Calculated properties

| Crystal | Symmetry | Case | Method | Remark | Workfunction [eV] |
|---|---|---|---|---|---|
| orthorhombic Np1 Pt1(0 1 0) surface | Cmcm, no. 63 | d_slab = 20.6 Å | LDA | - | 3.3 |
| Ta3Al | - | (010) film, about 10 Å thick (on the ordered crystal's own axes), with Si for the outermost Al | HSE06 | - | 4.3 |
| orthorhombic Sb1 Sc2 Se1(1 0 0) surface | Pnma, no. 62 | d_slab = 6.8 Å | r2SCAN | - | 4.2 |
| orthorhombic Ge6 Hf2 Ta1(0 0 1) surface | C222, no. 21 | d_slab = 13.8 Å | PBEsol | - | 3.9 |
| rhombohedral Au2 In1 Sb1(11-20) surface | R-3m, no. 166 | d_slab = 6.3 Å | r2SCAN | doubtful: the cell's symmetry or starting geometry may have kept it from a lower structure | 4.8 |
| tetragonal Al4 Fe5 Si1(1 1 0) surface | P4/mmm, no. 123 | d_slab = 8.0 Å | BLYP | - | 4.1 |
| TiNiCuAl | - | (110) film, about 8 Å thick | r2SCAN | - | 4.4 |
| orthorhombic zirconium monogermanide(0 1 0) surface | Cmcm, no. 63 | d_slab = 10.1 Å | r2SCAN | - | 3.4 |
| hexagonal Al2 Ni1 Pt1 Ti2(11-20) surface | P-6m2, no. 187 | d_slab = 8.7 Å | r2SCAN | - | 4.8 |
| IrRhGe4 | I41/amd | (100) surface, 8.3 Å film | r²SCAN-L | - | 4.6 |
| tetragonal Mo1 Ta1(1 0 0) surface | P4/nmm, no. 129 | d_slab = 6.4 Å | r²SCAN+SOC | - | 3.9 |
| MgRuGa | I4mm | (110) surface, 9.0 Å film | LDA | - | 4.5 |
| tetragonal Ag1 Au2 In1(1 0 0) surface | I-4m2, no. 119 | d_slab = 10.2 Å | r2SCAN | - | 4.4 |
| monoclinic Mo1 Se6 V2 | C2/m, no. 12 | sheet, 2 layers thick | r2SCAN | - | 5.3 |
| tetragonal Si2 Ti2 W1(1 0 0) surface | P4/mbm, no. 127 | d_slab = 9.7 Å | vdW-DF-cx | - | 4.0 |
| trigonal Cl1 Sb1 Te1 | P3m1, no. 156 | sheet, 3 layers thick | LDA+SOC | doubtful | 6.8 |
| BaPd2SnSb | P21/m | (010) surface, 9.3 Å film | HSE06 | - | 3.9 |
| monoclinic Sc3 Si1 Te2(0 1 0) surface | C2/m, no. 12 | d_slab = 18.0 Å | HSE06 | - | 3.6 |
| Mg2Sc2Zr | - | (001) film, about 11 Å thick (on the ordered crystal's own axes) | r2SCAN | - | 3.0 |
| UCoP2 | P4/nmm | (100) surface, 7.3 Å film | PBEsol | - | 4.0 |
| orthorhombic Ca3 Cu1 Rh1(1 0 0) surface | Pmmn, no. 59 | d_slab = 12.6 Å | r2SCAN | - | 3.0 |
| UB2C | Pmma | (001) surface, 12.2 Å film | rVV10+SOC | - | 4.6 |
| Hf2VC3 | I4/mmm | (001) surface, 13.3 Å film | PBEsol | - | 3.7 |
| tetragonal Ge2 Ni2 Sc1(1 0 0) surface | I4/mmm, no. 139 | d_slab = 3.9 Å | vdW-DF-C09 | - | 4.4 |
| hexagonal Ge1 Hf4 N2 P1(11-20) surface | P-6m2, no. 187 | d_slab = 6.6 Å | r²SCAN+SOC | - | 3.8 |
| Mg2LaY2 | Cmcm | (001) surface, 8.2 Å film | HSE12s | - | 3.4 |
| FePd2Ni6 | C2/m | (010) surface, 3.6 Å film | PBEsol | - | 5.0 |
| cubic Mo1 Nb1 W2(1 1 0) surface | F-43m, no. 216 | d_slab = 6.7 Å | HSE06 | - | 4.8 |
| trigonal In6 Pd2 Rh1(11-20) surface | P-3m1, no. 164 | d_slab = 8.9 Å | r2SCAN | - | 4.3 |
| Sb3 Ti5 | - | (101) film, ~7 Å thick | OFR2 | - | 3.9 |
| orthorhombic Fe1 N1 Zr3(1 1 0) surface | Cmcm, no. 63 | d_slab = 6.2 Å | r²SCAN+rVV10 | - | 3.0 |
| TiNbNi | Ima2 | (010) surface, 12.1 Å film | HSE06 | - | 3.5 |